Computed values

1. a-In-Zn-O (cation ratio In:Zn = 1:2), O atom (of those within 4 Å) whose 1s level changes most at an O vacancy (charge 0): LAK with a full core hole on r2SCAN geometries (remark: such values missed their lab check; a learned potential made the glass; some sites may ionize in a larger cell; some sites aren't minima in HSE06; some sites include a lasting rearrangement of the glass) mean O K-edge leading-edge position at 0.25 Mb for the 9 sites with 1 In and 3 Zn in the first coordination shell (1 eV broadening, calibrated to the experimental ZnO peak position) 531.61 eV, O K-edge NEXAFS centroid position (528 to 548 eV, broadened by 1 eV, energy axis calibrated on the experimental ZnO peak, mean of 26 absorbing sites) 538.42 eV, center of gravity of the O K-edge absorption spectrum between 528 and 548 eV (broadened by 1 eV, calibrated against the measured peak of ZnO, lowest of 26 sites) 538.10 eV, O K-edge absorption centroid (528–548 eV, 1 eV broadening, calibrated to the measured ZnO peak, maximum over 26 sites) 538.77 eV, site-to-site scatter of the normalized first moment of the O K-edge absorption spectrum (1σ, 26 sites) 0.19 eV, center of gravity of the O K-edge absorption between 528 and 548 eV, averaged over the 8 sites with 2 In and 2 Zn nearest neighbors (1 eV broadening, calibrated against the experimental ZnO peak) 538.35 eV
2. non-crystalline In–Ga–Zn oxide with [In]:[Ga]:[Zn] = 1:1:2, O atom (neighbours Zn at 1.86 Å (which has 4 O), Zn at 1.99 Å (4 O), Zn at 2.01 Å (4 O), Zn at 2.18 Å (5 O)), quenched sample no. 6, free of defects, convolved with a 1 eV broadening function, energies calibrated on the observed peak of ZnO: r2SCAN with half a core hole (remark: such values missed their lab check; a learned potential made the glass) E_onset (O K-edge, σ = 0.25 Mb) 531.81 eV, intensity-weighted mean energy of the O K-edge absorption (528–548 eV) 538.94 eV, position of the 1st of 3 absorption peaks at the O K edge 534.5 eV, energy of the 2nd of 3 maxima in the oxygen K-edge X-ray absorption spectrum 540.0 eV, E_peak (O K-edge absorption, peak 3 of 3) 545.8 eV
3. a-Ga-Zn-O (cation ratio Ga:Zn = 5:1), O atom (neighbours Ga at 1.81 Å (which has 4 O), Zn at 1.96 Å (4 O), Zn at 2.13 Å (6 O)), quenched sample no. 5, free of defects, convolved with a 1 eV broadening function, energies calibrated on the observed peak of ZnO: r2SCAN with half a core hole (remark: such values missed their lab check; a learned potential made the glass) E_onset (O K-edge, σ = 0.25 Mb) 531.73 eV, intensity-weighted mean energy of the O K-edge absorption (528–548 eV) 538.47 eV, position of the 1st of 3 absorption peaks at the O K edge 537.2 eV, energy of the 2nd of 3 maxima in the oxygen K-edge X-ray absorption spectrum 539.5 eV, E_peak (O K-edge absorption, peak 3 of 3) 545.8 eV
4. non-crystalline In–Ga–Zn oxide with [In]:[Ga]:[Zn] = 2:3:1, O atom (neighbours Ga at 1.81 Å (which has 4 O), Zn at 1.90 Å (4 O), Zn at 2.00 Å (3 O); 3.02 Å from the defect) at an O vacancy (charge 0; the missing O was bonded to 2 In, 1 Ga and 1 Zn; nearest metals Zn at 1.4 Å, In at 1.8 Å, In at 2.3 Å, Ga at 2.7 Å and Ga at 3.8 Å), convolved with a 1 eV broadening function, energies calibrated on the observed peak of ZnO: r2SCAN with half a core hole (remark: such values missed their lab check; a learned potential made the glass) E_onset (O K-edge, σ = 0.25 Mb) 532.04 eV, intensity-weighted mean energy of the O K-edge absorption (528–548 eV) 538.92 eV, position of the 1st of 3 absorption peaks at the O K edge 536.2 eV, energy of the 2nd of 3 maxima in the oxygen K-edge X-ray absorption spectrum 540.4 eV, E_peak (O K-edge absorption, peak 3 of 3) 545.3 eV
5. amorphous In-Ga oxide (In:Ga = 2:1), O atom (of a hydroxyl; neighbours In at 2.17 Å (which has 6 O), In at 2.20 Å (6 O), In at 2.44 Å (6 O); H at 1.020 Å; 1.02 Å from the defect) at interstitial H (charge +1; as a hydroxyl; nearest metals In at 2.5 Å, In at 2.6 Å, In at 2.8 Å, Ga at 2.8 Å and In at 3.1 Å), 1 eV broadening, energy scale calibrated to ZnO's measured peak: r2SCAN with a full core hole (remark: such values missed their lab check; a learned potential made the glass) E_onset (O K-edge, σ = 0.25 Mb) 533.08 eV, intensity-weighted mean energy of the O K-edge absorption (528–548 eV) 539.21 eV, position of the 1st of 2 absorption peaks at the O K edge 534.7 eV, energy of the 2nd of 2 maxima in the oxygen K-edge X-ray absorption spectrum 539.8 eV
6. a-In-Ga-O (cation ratio In:Ga = 1:2), O atom (neighbours Ga at 1.85 Å (which has 4 O), Ga at 1.89 Å (4 O), Ga at 1.96 Å (5 O)), quenched sample no. 2, free of defects, convolved with a 1 eV broadening function, energies calibrated on the observed peak of ZnO: r2SCAN with half a core hole (remark: such values missed their lab check; a learned potential made the glass) E_onset (O K-edge, σ = 0.25 Mb) 532.79 eV, intensity-weighted mean energy of the O K-edge absorption (528–548 eV) 539.41 eV, position of the 1st of 3 absorption peaks at the O K edge 535.4 eV, energy of the 2nd of 3 maxima in the oxygen K-edge X-ray absorption spectrum 538.6 eV, E_peak (O K-edge absorption, peak 3 of 3) 540.7 eV
7. a-In-Ga-O (cation ratio In:Ga = 1:1), O atom (of a hydroxyl; neighbours Ga at 2.15 Å (which has 5 O), In at 2.16 Å (5 O), In at 2.35 Å (6 O); H at 0.979 Å; 0.98 Å from the defect) at interstitial H (charge +1; as a hydroxyl; nearest metals Ga at 2.5 Å, In at 2.6 Å, In at 2.9 Å, Ga at 3.1 Å and Ga at 3.2 Å), convolved with a 1 eV broadening function, energies calibrated on the observed peak of ZnO: LAK with a full core hole on r2SCAN geometries (remark: such values missed their lab check; a learned potential made the glass) E_onset (O K-edge, σ = 0.25 Mb) 533.56 eV, intensity-weighted mean energy of the O K-edge absorption (528–548 eV) 539.10 eV, position of the 1st of 2 absorption peaks at the O K edge 536.5 eV, energy of the 2nd of 2 maxima in the oxygen K-edge X-ray absorption spectrum 539.7 eV
8. amorphous In-Zn oxide (In:Zn = 5:1), O atom (of a hydroxyl; neighbours In at 2.26 Å (which has 6 O), In at 2.30 Å (5 O), In at 2.33 Å (6 O); H at 1.007 Å; 1.01 Å from the defect) at interstitial H (charge +1; as a hydroxyl; nearest metals In at 2.6 Å, In at 2.7 Å, In at 2.8 Å, In at 2.9 Å and In at 3.0 Å), 1 eV broadening, energy scale calibrated to ZnO's measured peak: r2SCAN with a full core hole (remark: such values missed their lab check; a learned potential made the glass) E_onset (O K-edge, σ = 0.25 Mb) 532.69 eV, intensity-weighted mean energy of the O K-edge absorption (528–548 eV) 539.24 eV, position of the 1st of 3 absorption peaks at the O K edge 534.3 eV, energy of the 2nd of 3 maxima in the oxygen K-edge X-ray absorption spectrum 539.0 eV, E_peak (O K-edge absorption, peak 3 of 3) 545.0 eV